Calculated properties

Formula, Symmetry, Case, Method, Remark, Result
MoReB2, I41md, -, DFT (LDA), -, density of states within about 0.2 eV of the Fermi energy 0.584 states/eV per atom
monoclinic Y₃Sc₂Al₃N₈, #8, -, DFT-PBEsol, -, effective mass of electrons 0.73 m0
B13Ge2, R-3m, -, AM05, -, computed band gap 0.00 eV
orthorhombic W₅Ge₃Si₇, #42, ε_biax = +1.5% in the (001) plane, DFT-PBEsol, -, density of states within about 0.4 eV of the Fermi energy 0.170 states/eV per atom
trigonal Si₂CGe, #156, -2.4% uniaxial deformation along [0001], DFT-r2SCAN, without LO-TO splitting, highest-frequency Γ mode without LO–TO splitting 754 1/cm
trigonal WVSSe₃, #156, fixed WMoSSe₃ cell, PBE+D3(BJ), -, magnetic moment 0.15 μB per atom
Cu2GaAlTe4, I-4, -, PET-OMat-S (machine-learned potential), -, formation energy from the elements -0.31 eV atom⁻¹
tetragonal TiWO₅, #107, -, DFT-r2SCAN, -, formation energy from the elements -2.57 eV atom⁻¹